crystal, system, method, remark, average ICOHP of the Cl-Si bonds for added Cl coordinated to 1 Si [eV], average Cl–Si ICOBI of added Cl atoms coordinated to 1 Si
"4H-SiC(000-1) terminated by one H per top-layer C atom, after adsorption of 6.1 HCl nm⁻²", cell area 0.98 nm², r2SCAN+rVV10, "a rebuilt layer, which a real surface needn't reach; from a provisional projection; on the hexagonally stacked one of this polytype's two terraces", -7.38, 0.87